## model 2 of the SiO₂/Si(001) interface, Si dangling bond (backed by three Si, a model of the Pb1 centre) near the interface, 1.1 Å into the Si from interface 2, total charge 0, reaction: Si• + H2O → Si-OH + H
HISS results
remark: one path at one site in one model; the released atom ends up bonded, not free; not checked against measurements
energy of the reaction-path starting point relative to the neutral dangling bond and H₂O at infinite separation: 0.20 eV
transition-state energy relative to the isolated neutral dangling bond and gas-phase H₂O: 1.28 eV
EFS − E(DB⁰) − E(H₂O, gas): 0.39 eV

## amorphous InGaZnO4 with 6.9 OH per nm², band of the bend of OH bonded to Ga and In (one mode per cell) at the reacting site after the step O-H* + O-HfCl3* → (O)2HfCl2* + HCl (earlier: HfCl4 binds at O-H and loses Cl as HCl), 1.2 nm² cell
rev-vdW-DF2 results
remark: such values missed their lab check in r2SCAN+rVV10; one small patch, and a learned potential made the glass; the product may have lower forms
ν̃_harm: 804 cm-1

## Cu (space group Fm3̄m), cleavage along a (100) plane doped with La at Cu sites, 1 La per 4 primitive in-plane unit cells (planar density 3.92 × 10¹⁴ cm⁻²), electrically neutral cell, fracture plane between layers initially 1.79 Å apart
DFT-r2SCAN results
traction at a rigid opening displacement of 0.25 Å: 11.6 GPa
traction at a rigid opening displacement of 0.45 Å: 15.2 GPa
traction at a rigid opening displacement of 0.65 Å: 16.0 GPa
traction at a rigid opening displacement of 0.9 Å: 14.7 GPa
traction at a rigid opening displacement of 1.4 Å: 9.80 GPa
traction at a rigid opening displacement of 2.2 Å: 3.91 GPa

## SiH3SiH2 adsorbed on Rh(111) precovered with 2.5 Me-amd per nm², 1.57 nm² cell, Me-amd: N,N'-dimethylacetamidinate
RPBE//rev-vdW-DF2 results
remark: the same calculation in rev-vdW-DF2 missed its lab check on clean surfaces; an adsorbate has partly split
formation energy relative to SiH₄(g) and H₂(g): -1.93 eV

## MoSi₂ (space group I4/mmm), free-standing wire, 2 nm across and running along [110],, Mo₃₆Si₇₀ per period, 106 atoms in total
PBEsol on rescaled r2SCAN geometries results
remark: this method missed its lab check on elements' work functions
workfunction ϕ: 4.37 eV

## process e⁻ + AlH₂(NiPr₂) → AlH₂⁻ + NiPr₂ (DEA, gas phase)
CCSD(T)//ωB97X-D3(BJ) results
remark: not checked against measurements
thermodynamic energy threshold E_thr at 0 K: 2.92 eV

## (111)-oriented polar orthorhombic ZrO₂ (space group Pca2_1) between short-circuited (0001)-oriented ruthenium electrodes, 6 cation planes thick, hcp Ru strained to fit the film, abrupt single-domain model, polarization counted from cubic fluorite, with 1/2 O added for each outermost cation at its top interface, polarized toward the top interface
PBEsol with a finer k-mesh on r2SCAN+rVV10 geometries results
remark: not checked against measurements; includes any change in the interface's reconstruction
O insertion energy at the stoichiometric interface (μO from O₂ at 0 K, no correction applied): -3.06 eV per O added

## RuSi (space group Pm3̄m), hydrostatic tensile loading
RPBE results
mean stress σm in hydrostatic tension at 0.8% mean normal strain: 5.53 GPa
mean stress σm in hydrostatic tension at 2% mean normal strain: 12.6 GPa
mean stress σm in hydrostatic tension at 4% mean normal strain: 21.7 GPa

## alpha-Al₂O₃ (space group R3̄c), complex formed by an O-site vacancy and a Mg-on-Al substitution (V_O–Mg_Al), N↑ − N↓ equivalent to 0 μB at q = +1 and 1 μB at q = 0
HISS results
remark: such values missed their lab check
vertical transition energy for radiative electron capture, initial charge state +1: 3.16 eV
vertical electron photoionization energy of the defect in charge state 0: 6.50 eV
vertical transition energy for radiative hole capture, initial charge state 0: 2.95 eV
vertical hole photoionization energy of the defect in charge state +1: 6.28 eV

## bare Ru(0001), band of the umbrella of CH3 bonded to Al and Ru (one mode per cell) at the reacting site after the step AlMe3 → AlMe2* + Me*, 1.0 nm² cell
r2SCAN+rVV10 results
remark: such values missed their lab check in r2SCAN+rVV10; the product may have lower forms
ν̃_harm: 1203 cm-1
harmonic frequency ω of the deuterated analog (D for H): 905 cm-1

## BiSbTe₃ (space group P2/m), Ba-on-Sb substitution (Ba_Sb), ordered alloy
DD-RSH-CAM results
Ba–Te nearest-neighbour bond length for charge -1: 3.33 Å
magnitude of the Ba displacement from its lattice site for defect charge -1: 0.10 Å

## c-In₂O₃, Co-on-In substitution (Co_In), 6-fold O-coordinated In site, mean distance 2.18 Å, total magnetic moment 4 μB for q = 0 and 3 μB for q = -1
HISS results
remark: the host also self-traps holes; such values missed their lab check
vertical transition energy for radiative hole capture, initial charge state -1: 1.17 eV
vertical hole photoionization energy of the defect in charge state 0: 3.19 eV

## gaseous SnH2(CH3)2
ωB97X-D3(BJ) results
dipole moment: 0.81 D

## LaCl3(10-10), reaction La(PF3)* + PF3(g) → La(PF3)2* at a top La atom (originally bonded to 8 Cl), 1.96 nm² cell
RPBE//r2SCAN+rVV10 results
remark: not checked against measurements; a state may be metastable
ΔE of ligand uptake: 1.26 eV

## added Mo atom in a-ZrSiO₄, in the +1 charge state, mean over the most stable site of each cell
DFT-r2SCAN results
remark: a learned potential made the glass
Mo Bader charge: 1.16 e
spin moment of the whole cell (N↑ − N↓): 3 μ_B

## amorphous Al₂O₃/amorphous SiO₂ heterostructure, Si atom (bonded to 3 O at 1.61 to 1.72 Å; 1.4 Å from the defect's centre; 6.5 Å into the amorphous SiO2 from the other interface) at an O vacancy (charge 0; 5.9 Å into the amorphous SiO2 from the interface) in a stack
HSE06 ΔSCF results
remark: atoms' shifts narrowly missed their lab check; one small model of the interface; the frozen core made Si's shifts 12% too large in test molecules
silicon 2p binding energy minus its average over the interior of the amorphous SiO₂ lacking the defect: -0.48 eV

## pristine AlN (101̄0) facet, Cl atom (bonded to Al of the surface) of reacted Cl2 (split into Cl (on Al) and Cl (on N)), coverage 1.08 × 10¹⁴ cm⁻²
HSE06 ΔSCF on r2SCAN+rVV10 geometries results
remark: its lab check passed, but had no case like this; other products may be lower
Cl 2p3/2 binding energy (referenced to the vacuum level of the adsorbate-free surface, calibrated to one measured line): 203.44 eV

## α-cristobalite SiO₂(101) slab bearing 4.9 single silanols (≡Si-OH) per square nanometer of surface, band of the O-H stretch of OH bonded to Si (one mode per cell) at the reacting site after the step Ru(chd)(CO)3 → Ru(chd)(CO)2* + CO (chd = 1,3-cyclohexadiene), slab model with a cell area of 1.6 nm²
r2SCAN+rVV10 results
remark: the product may have lower forms
d_avg of the bonds involved in the stretching mode: 0.962 Å
interatomic force constant along the bond axis, from the Cartesian Hessian: 49.8 eV/Å²

## amorphous gallium-zinc oxide (1:5 Ga:Zn), Zn atom (bonded to 5 O; to 4 O without the defect; 3.71 Å from the defect) at interstitial H (charge -1; as a hydroxyl; nearest metals Zn at 2.5 Å, Zn at 2.5 Å, Zn at 2.8 Å, Zn at 2.9 Å and Ga at 3.0 Å)
HSE06 on r2SCAN geometries results
remark: such values missed their lab check; a learned potential made the glass; metals trap two of the electrons, and in HSE06 such forms are almost never as stable as charge +1; includes a lasting rearrangement of the glass
⁶⁷Zn quadrupole coupling constant (C_Q): 20.1 MHz

## monoclinic HfO2 (space group P21/c), S on O's site next to Si on Hf's site, charge +1, spin 1/2, on the O site with 4 Hf at a mean 2.20 Å, about C1 symmetry, nucleus: O with 3 Hf at 2.04 to 2.18 Å, 2.74 Å from the atom with the most spin
r2SCAN on HSE06 geometries results
remark: this charge is never the stable one; in a test radical the isotropic part was over 25% off the all-electron value
a_iso(¹⁷O): -5.56 MHz
¹⁷O dipolar hyperfine coupling T (A∥ = a_iso + 2T): -2.15 MHz

## aluminum substituted on a Ti site at the CSL interface between C54-type TiSi₂(001) and bcc Ta(110), solute areal density 1/(1.18 nm²), lattice-matched with 6:15 surface cells at a relative rotation of 10.7°, Ta lattice strained 1.6% and 0.2%, lattice parameters ordered a < b < c
RPBE results
remark: the same calculation in r2SCAN missed its lab check; an idealized interface, with no sites tried inside the Ta; the conductor would break within itself first
Rice-Wang ΔW_sep per solute, solute retained on the cleaved TiSi₂ surface (< 0 embrittling): -0.24 eV

## (0001) face of beta-Si₃N₄ carrying 6.0 NH₂ and 6.0 NH groups per square nanometer, etch step (*N)2(*NH)SnF + HF(g) + H2O(g) → (*N)2SnF2···*NH2 + H2O(g) (HF adding across the Sn-N back bond (to *NH), with H2O as the proton's relay; Sn in place of the reacting Si atom), lateral cell size: 1.50 nm²
transition-state theory on RPBE//r2SCAN+rVV10 results
remark: r2SCAN+rVV10 missed its lab check on barriers; a lower path may exist
log10(k/s⁻¹) for barrier crossing from the adsorbed state at 25 °C: -12.2
log10(k/s⁻¹) for barrier crossing from the adsorbed state at 250 °C: -1.8
log10(k/s⁻¹) for barrier crossing from the adsorbed state at 600 °C: 3.7

## gaseous HfHCl, name: chlorohydridohafnium
binary-encounter-Bethe (BEB) theory on G0W0 levels//ωB97X-D3(BJ) results
remark: not checked against measurements; spin-contaminated
peak value of the total electron ionisation cross-section Q_ion: 9.80 Å²
electron energy E_max at peak ionization cross section: 58 eV

## the aqueous oxidation of the Ge-Ge bond of Ge(GeH3)2(OH)-GeH3 (a cluster model of germanium) by peracetic acid with HF, 3 further explicit waters, etchant at 1 mol/L, its parts already together, multistep oxidation
ωB97M-V/SMD//B3LYP-D4 results
remark: this method missed its lab check; probably too high, as this functional overestimates saddles with a long O-O bond; ωB97M-V's barriers for Ge and SiGe are far above those from measured etch rates
Gibbs energy of activation at 25 °C taken as the largest increase from the reactants or any preceding minimum: 100.9 kJ mol⁻¹
log10 of the Eyring rate constant per bond (s⁻¹) at 25 °C and 1 M preassociated etchant: -4.9